DFT results

the TiF(OH)2⁺ + OH⁻ channel in the electron-impact ion-pair dissociation of gas-phase TiF(OH)3 was studied in ωB97M-V//ωB97X-D3(BJ) (remark: not checked against measurements), where its 0 K thermochemical limit for the reaction equals 10.72 eV. Within ωB97M-V//ωB97X-D3(BJ), the appearance of H⁺ from gaseous Re(O)H under electron impact (co-products: ReO + 2 e⁻) (remark: not checked against measurements; a ground state's spin is unsure; lacks the spin-orbit correction) is found to have a 0 K thermochemical limit for the reaction of 16.55 eV. Within PBE0-D3(BJ)//ωB97X-D3(BJ), the appearance of F⁺ from gaseous CoF(NH2) under electron impact (co-products: Co(NH2) + 2 e⁻) (remark: not checked against measurements) is found to have a 0 K thermochemical limit for the reaction of 22.79 eV. Within CCSD(T)//ωB97X-D3(BJ), the gas-phase dissociative ionization e⁻ + Ru(CO)(PH3) → Ru(PH3) + CO⁺ + 2 e⁻ (remark: not checked against measurements; a ground state's spin is unsure; a species has a lower, rearranged form) is found to have a 0 K thermochemical limit for the reaction of 16.05 eV. Within B2GP-PLYP-D3(BJ)//ωB97X-D3(BJ), the gas-phase dissociative ionization e⁻ + Si(CH2Ph)F3 → SiF3 + CH2Ph⁺ + 2 e⁻ (remark: not checked against measurements) is found to have a 0 K thermochemical limit for the reaction of 10.83 eV. the gas-phase ion-pair formation e⁻ + GaMe(SMe) → GaMe⁺ + SMe⁻ + e⁻ was studied in CCSD(T)//ωB97X-D3(BJ) (remark: not checked against measurements), where its 0 K thermochemical limit for the reaction equals 7.87 eV. Within CCSD(T)//ωB97X-D3(BJ), the gas-phase electron-impact dissociative ionization AcOH + e⁻ → OH⁺ + CH3CO + 2e⁻ (parent molecule: acetic acid) is found to have a 0 K thermochemical limit for the reaction of 17.55 eV. Within r2SCAN-D4//ωB97X-D3(BJ), the appearance of H⁺ from gaseous CH2(SiH3)2 under electron impact (co-products: SiH3CH2SiH2 + 2 e⁻) (parent molecule: 1,3-disilapropane) (remark: not checked against measurements) is found to have a 0 K thermochemical limit for the reaction of 17.31 eV. Within PBE0-D3(BJ)//ωB97X-D3(BJ), the gas-phase dissociative electron attachment e⁻ + GaH3(PMe3) → GaH3⁻ + PMe3 (remark: not checked against measurements) is found to have a 0 K thermochemical limit for the reaction of 0.75 eV. dissociative electron attachment to gas-phase IrI3 yielding I⁻ and IrI2 was studied in CCSD(T)//ωB97X-D3(BJ) (remark: not checked against measurements; a ground state's spin is unsure), where its 0 K thermochemical limit for the reaction equals -1.52 eV. Within ωB97M-V//ωB97X-D3(BJ), dissociative electron attachment to gas-phase ZrCl(NH2)3 yielding Cl⁻ and Zr(NH2)3 (remark: not checked against measurements) is found to have a 0 K thermochemical limit for the reaction of 1.67 eV. Within r2SCAN-D4//ωB97X-D3(BJ), the gas-phase dissociative ionization e⁻ + HfF(NMe2)2 → Hf(NMe2)2 + F⁺ + 2 e⁻ (remark: not checked against measurements) is found to have a 0 K thermochemical limit for the reaction of 24.65 eV. Within ωB97M-V//ωB97X-D3(BJ), the gas-phase dissociative ionization e⁻ + MoH2Cl → MoH2 + Cl⁺ + 2 e⁻ (remark: not checked against measurements) is found to have a 0 K thermochemical limit for the reaction of 16.96 eV. Within B2GP-PLYP-D3(BJ)//ωB97X-D3(BJ), the gas-phase DI channel e⁻ + AlH(OH)2 → 2e⁻ + Al(OH)2⁺ + H (remark: not checked against measurements; a structure keeps a stray imaginary mode) is found to have a 0 K thermochemical limit for the reaction of 10.81 eV. the gas-phase dissociative electron attachment e⁻ + GeHF2 → GeF2⁻ + H was studied in B2GP-PLYP-D3(BJ)//ωB97X-D3(BJ) (remark: not checked against measurements), where its 0 K thermochemical limit for the reaction equals 0.24 eV. the gas-phase dissociative ionization e⁻ + GaClI → GaI⁺ + Cl + 2 e⁻ was studied in B2GP-PLYP-D3(BJ)//ωB97X-D3(BJ) (remark: not checked against measurements), where its 0 K thermochemical limit for the reaction equals 11.20 eV.